PBEsol run on GeSi₅ (P3m1) finished: volume = 20.4 Å³/atom
r2SCAN run on N₂O₂VY₂ (P6̄m2), at 2.5 GPa finished: volume = 12.8 Å³/atom